Computed values

1. AlNbO4 (Cmmm): GGA-PBE enthalpy of formation -2.75 eV/atom
2. (10-10) Fe2P-type palladium silicide surface, 22.4 Å slab: revPBE (remark: doubtful: it includes the strain energy of another functional's geometry) surface formation energy 1.37 J/m2
3. (0001) Zr3C2 surface (R-3c), 5.4 Å slab: LDA (remark: doubtful: it includes the strain energy of another functional's geometry) surface formation energy 2.47 J/m2
4. ordered GaTe0.25Se0.75 (P3m1): HSE calculated largest spacing between adjacent energy levels near the Fermi level 1.228 eV, calculated gap between the highest occupied and lowest unoccupied levels 1.228 eV
5. VSn2S6 (C2/m), 2D slab, 1 ML: GGA-PBE magnetization M 0.11 μB per atom
6. Al6Te3Se2S, 2D slab: GGA-PBEsol (remark: doubtful) conduction band minimum below the vacuum level 3.78 eV
7. MnPtS4 (P2/m): LDA calculated Eg 0.00 eV
8. (11-20) Li2FCl surface (P3m1), 10.7 Å slab: r²SCAN surface formation energy -0.01 J/m2